Computed values

hydroxylated α-cristobalite SiO2(101) (single silanols, 4.9 OH/nm²), band of the Mo-O stretch of O bonded to Mo and Si (mixed with the Si-O stretch of O bonded to Mo and Si; one mode per cell) at the reacting site before the step O-MoCl4* + AlEt3 → O-MoEtCl3* + AlEt2Cl (earlier: MoCl5 binds at O-H and loses Cl as HCl), 1.6 nm² per periodic cell
functional: rev-vdW-DF2
remark: such values missed their lab check in r2SCAN+rVV10
harmonic normal-mode frequency: 921 1/cm

CH3CH2O adsorbed on F-precovered Rh(111) with 9.9 F atoms per nm², slab cell with a surface area of 1.01 nm²
functional: rev-vdW-DF2
net QTAIM charge on the adsorbate: -0.18 e
work function change upon adsorption, ΔΦ: -0.88 eV
top harmonic vibrational frequency of the adsorbed species: 3048 1/cm

MoCp2Cl2 adsorbed on Mo(110) precovered with 11.4 H per nm², 1.75 nm² cell
functional: rev-vdW-DF2
remark: this method missed its lab check on clean surfaces; an adsorbed state may be short-lived; it may split as it lands; it binds differently on the clean surface
adsorption energy relative to that on the clean surface (positive = destabilized): 0.95 eV

single Ru adatom at a close-packed step of Nb(110)
functional: RPBE
remark: the adatom is metastable, as it's lower once it enters or rearranges the surface; the slab's magnetism may be an artefact
adsorption energy difference between the foot of the step and the terrace (step minus terrace, negative if the step is favored): -0.622 eV

clean 2×1-reconstructed Si(001) surface, band of the antisymmetric Si-Cl stretch of Cl bonded to Si (2 modes per cell) at the reacting site after the step SiHCl3(g) → SiCl3* + H* (at the two atoms of one dimer (bare Si and bare Ge)), 2.4 nm² per periodic cell
functional: r²SCAN+rVV10
remark: not checked against measurements; the product may have lower forms
surface-normal component of the infrared intensity per cell: 44 km/mol

Y2O3 (amorphous), reaction Y-O + H2 → Y-H + H-O of one molecule with one Y-O bond, for one 2.28 Å Y–O bond giving a low product, where the attacked Y has 6 O nearest neighbours and the leaving O has 4 Y at 89°, 100° and 134° to the bond
functional: rev-vdW-DF2 on r²SCAN+rVV10 geometries
remark: the same calculation in r2SCAN+rVV10 missed its lab check on reaction energies; a learned potential made the glass; other bonds change too; the search is unsure in glasses with a metal; the attacked bond doesn't fully break
reaction energy relative to the gas-phase molecule and the pristine glass (negative = exothermic): 0.02 eV

reaction HCOOH* → HCO* + OH* on Ru(10-15) precovered with 1.2 dmbd per nm², 1.69 nm² cell, dmbd: 2,3-dimethylbutadiene
functional: rev-vdW-DF2
remark: this method missed its lab check on clean surfaces' barriers; any barrier to entering the layer is left out
energy of the activated complex relative to the reactant in the gas phase: -0.91 eV

reaction Al(CH3CH(CH2)CH3)(N(CH3)2)* → Al(CH3CH(CH2)CH3)* + N(CH3)2* on Al-terminated D023-ZrAl3(110)
functional: RPBE//rev-vdW-DF2
forward barrier E_a,fwd, referenced to the adsorbed reactant: 0.60 eV

a-InGaO (In:Ga = 2:1), O atom (bonded to 2 In and 1 Ga; 3.61 Å from the defect) at an O vacancy with one H 4.4 Å away (charge +1; as H on metal; the missing O was bonded to 1 In and 2 Ga; the metals nearest to the vacant site are Ga at 2.1 Å, Ga at 2.5 Å, In at 2.7 Å, In at 3.1 Å and Ga at 3.2 Å)
functional: LAK on r²SCAN geometries
remark: such values missed their lab check; a learned potential made the glass
¹⁷O QCC (C_Q): 5.55 MHz

S-substituted reconstructed clean monoclinic HfO2(001), with 11.4 S per nm² on O sites, recoil ejection of HfS from the surface, Hf at z_top − 1.36 Å (z_top = highest atom), HfS kicked as one unit along the outward normal with its shared ligands, bonded to the surface via 2 Hf-O, 4 Hf-S and 2 S-Hf, A = 1.06 nm², T = 0 K, 19.54 eV recoil, single trajectory
functional: r²SCAN molecular dynamics
HfS center-of-mass kinetic energy along the surface normal at 301.03 fs: 1.19 eV
HfS center-of-mass kinetic energy along the surface normal at 349.03 fs: 1.10 eV

a-InZnO (In:Zn = 5:1), In atom (bonded to 5 O at 2.05 to 2.22 Å), no defects, quench #7
functional: r²SCAN
remark: such values missed their lab check, which had only other elements; a learned potential made the glass
¹¹⁵In NQCC (C_Q): -211 MHz
asymmetry parameter η of the electric field gradient tensor: 0.80

a-InGaO (In:Ga = 3:1), Ga atom (bonded to 4 O; to 5 O without the defect; 3.59 Å from the defect) at an O vacancy (charge +2; the missing O was bonded to 2 In and 2 Ga; nearest metals Ga at 2.2 Å, Ga at 2.3 Å, In at 2.3 Å, In at 2.4 Å and Ga at 3.6 Å)
functional: HSE06 on r²SCAN geometries
remark: such values missed their lab check; a learned potential made the glass
⁷¹Ga NMR quadrupolar coupling parameter C_Q: 23.5 MHz

vtms adsorbed on Al/Cu-terminated θ-CuAl2(101), vtms: vinyltrimethylsilane, SiC5H12
functional: detailed balance with unit sticking on r²SCAN+rVV10//rev-vdW-DF2
remark: the same calculation in rev-vdW-DF2 missed its lab check on binding energies
log10 of the rate constant for desorption in s⁻¹ at 200 °C: 7.4
log10 of the rate constant for desorption in s⁻¹ at 300 °C: 9.3
log10 of the rate constant for desorption in s⁻¹ at 400 °C: 10.5

iridium (Ir) (space group Fm-3m, cubic), Ca diffusion via vacancies, replacing iridium, with an iridium-site vacancy as its partner
functional: r²SCAN
Bader charge on Ca at the saddle point: 1.25 e
m_Ca at the TS: 0 Bohr magnetons
saddle-point relaxation volume: 4.6 Å3
d_min(Ca-Ir) at the TS: 2.69 Å

SiH2I2 adsorbed on Si-terminated tetragonal MoSi2(112) precovered with 2.4 (CH3)3CN per nm², 1.65 nm² cell
functional: rev-vdW-DF2
net QTAIM charge on the adsorbate: 0.01 e
work function change upon adsorption, ΔΦ: 0.22 eV
top harmonic vibrational frequency of the adsorbed species: 2203 1/cm

gas-phase reaction V(iPr)4 → V(iPr)3 + iPr
functional: a collision-limit estimate on PBE0-D3(BJ)
remark: not checked against measurements
log10 of the upper-bound first-order rate constant (s⁻¹) in the high-pressure limit at 200 °C: 0.5

bromellite (beryllium oxide), H_{i}-Li_{Be} complex, charge 0, Cs symmetry, atom: the defect's H, with 1 O and 1 Li as neighbours
functional: r²SCAN
on-site force constant along the stiffest axis (all other atoms fixed): 49.5 eV/Å²
on-site IFC (intermediate axis, other atoms fixed): 2.19 eV/Å²
smallest eigenvalue of the on-site force-constant matrix with all other atoms held fixed: 1.65 eV/Å²
ΔZPE (H − D, harmonic approximation): 88 meV

aluminum nitride (AlN), S_{N}-Ge_{Al} complex, charge state +1, total spin 1/2, point group approx. Cs
functional: PBEsol on HSE06 geometries
remark: this charge is never the stable one
total spin-up minus spin-down population of the Al atoms: 0.19 electrons
total spin-up minus spin-down population of the Ge atoms: 0.31 electrons
total spin-up minus spin-down population of the N atoms: 0.50 electrons
total spin-up minus spin-down population of the S atoms: 0.00 electrons

bare GaAs(110), reaction InMe3 → InMe2* + Me* (dissociative adsorption), 1.35 nm² cell
functional: r²SCAN+rVV10
remark: this method missed its lab check on barriers; a lower path may exist; no saddle was found; the barrier from the intact adsorbed state is unknown
E_a from the start of the path: 0.00 eV

a-GaZnO (Ga:Zn = 1:1), O atom (bonded to 2 Ga and 1 Zn at 1.81 to 2.27 Å), no defects, quench #7
functional: r²SCAN
remark: such values missed their lab check; a learned potential made the glass; the sign means little, as η is near 1
¹⁷O QCC (C_Q): 4.50 MHz
asymmetry parameter η of the electric field gradient tensor: 0.95

amorphous In-Ga oxide (In:Ga = 1:2), O atom (bonded to 1 In and 2 Ga; 3.57 Å from the defect) at interstitial H (charge -1; as a hydroxyl; nearest metals In at 2.5 Å, In at 2.5 Å, In at 2.5 Å, Ga at 2.9 Å and Ga at 3.1 Å)
functional: r²SCAN
remark: such values missed their lab check; a learned potential made the glass; metals trap two of the electrons, and in HSE06 such forms are almost never as stable as charge +1; includes a lasting rearrangement of the glass
¹⁷O QCC (C_Q): 3.26 MHz
asymmetry parameter η of the electric field gradient tensor: 0.49

water-solvated SiF3-Si(GeH3)3, pre-attack state, target bond denoted by the dash
functional: ωB97M-V/SMD//B3LYP-D4
Wiberg bond order between the central Si and the leaving Si: 0.93
q_IAO(central Si): 1.71 e
partial charge on the leaving silicon from intrinsic atomic orbital analysis: -0.16 e
HOMO energy level (E_HOMO): -9.735 eV
LUMO eigenvalue (state may have diffuse character): 0.892 eV

antipolar orthorhombic Pbca Hf0.5Zr0.5O2, on a (011) polar-phase template at -1% epitaxial strain, in its own energetically favored orientation, one Hf16Zr16O64 quasirandom configuration
functional: LDA
remark: not checked against measurements
film energy relative to the polar orthorhombic phase (Pca2_1) film: -17.3 meV per formula unit

AlI3 adsorbed on Al/Ir-terminated IrAl(110) precovered with 2.9 PF3 per nm², 1.02 nm² cell
functional: optB88-vdW//rev-vdW-DF2
remark: the same calculation in rev-vdW-DF2 missed its lab check on clean surfaces; an adsorbed state may be short-lived
E_ad (negative = bound): -2.71 eV

Sc_Si in C54-TiSi2(131) (Si/Ti termination, site depth 0.5 Å), lattice parameters a < b < c, Sc moves off the lattice site on relaxation
functional: rev-vdW-DF2
remark: this method missed its lab check on pure metals; a host atom moved far off its site
formation energy of substitutional Sc on the Si site (referenced to the elemental solids): -0.35 eV
impurity segregation energy, E(this site) − E(same site type 4.6 Å deep): -1.32 eV

product complex of the gas-phase protolysis Sc(Me-amd)Cp2 + HCl → ScCp2Cl + HMe-amd, singlet; HMe-amd: N,N'-dimethylacetamidine, Me-amd: N,N'-dimethylacetamidinate
functional: r²SCAN-D4//ωB97X-D3(BJ)
remark: not checked against measurements
H(298 K) − ΣH(free reactants, 298 K): -136.1 kJ/mol

a-In–Ga–Zn–O with cation ratio In:Ga:Zn = 4:1:1, O atom (bonded to 1 In and 2 Ga; to 2 In and 2 Ga without the defect; 3.87 Å from the defect) at an O vacancy (charge +2; the missing O was bonded to 2 In and 1 Ga; nearest metals Ga at 2.2 Å, In at 2.3 Å, In at 2.4 Å, Zn at 3.0 Å and In at 3.0 Å)
functional: HSE06 on r²SCAN geometries
remark: such values missed their lab check; a learned potential made the glass; includes a lasting rearrangement of the glass
¹⁷O QCC (C_Q): 6.26 MHz

Sn-O bond-breaking step in wet etching of a tin-oxo resist by aqueous H3PO4 (cluster model Sn(OH)3-OSn(OH)2CH3), pathway with the entering group first bound to the metal, at 1 M etchant with 3 more explicit waters
functional: r²SCAN-D4/SMD//B3LYP-D4
remark: this method missed its lab check; no saddle was found, so a constrained structure stands in for it; includes the metal's uptake of water; the metal may hold too few waters; forms with a further bridge, which can be much lower, were left out
Gibbs energy at 25 °C of the second transition state, where the tin–oxygen bond breaks, referenced to infinitely separated reactants: -57.4 kJ/mol

free-standing (100) slab of cubic (Fm-3m) ZrO2 with 6 cation layers, H2O adsorbed on both faces, 2 per 26 Å² on each
functional: r²SCAN on r²SCAN+rVV10 geometries
remark: not checked against measurements; the film left that phase as it relaxed, and what it became depends on the search; sensitive to the arrangement of H
absolute value of the vacuum-level discontinuity across the film: 0.04 eV

a regular O atom (as a self-trapping site) near the interface of amorphous Al2O3 on amorphous InGaZn4O7, 5.6 Å into the amorphous InGaZn4O7 from interface 1, at a site bonded to 1 In + 2 Zn
functional: TASK
remark: one site in one model; one charge is only metastable; the glass itself may hold the carrier; the same calculation in HSE06 missed its lab check
(+1/0) charge transition level above the VBM of amorphous InGaZn4O7: -0.11 eV

reaction TiI4(g) + 1/2 Si2Cl6(g) + 7/2 H2(g) → TiSi(s) + 3 HCl(g) + 4 HI(g)
functional: optB88-vdW//rev-vdW-DF2
remark: this method missed its lab check, putting depositions too far uphill
reaction energy (electronic): 5.61 eV
free energy of reaction, ΔG_r, at 200 °C and a partial pressure of 1 bar for each gas: 4.09 eV
free energy of reaction, ΔG_r, at 300 °C and a partial pressure of 1 bar for each gas: 3.80 eV
free energy of reaction, ΔG_r, at 400 °C and a partial pressure of 1 bar for each gas: 3.51 eV

amorphous In-Ga-Zn oxide (In:Ga:Zn = 1:2:1), Ga atom (with a share of the trapped electrons; neighbours O at 1.89, 1.93 and 1.96 Å; nearest metal Ga at 2.44 Å; 1.55 Å from the defect) at an O vacancy (charge 0; the missing O was bonded to 2 Ga and 1 Zn; nearest metals Ga at 1.6 Å, Ga at 1.9 Å, Zn at 2.6 Å, Ga at 3.0 Å and Ga at 3.1 Å)
functional: r²SCAN
remark: a learned potential made the glass
additional s electron count in the atom's sphere compared with its defect-free value: 0.15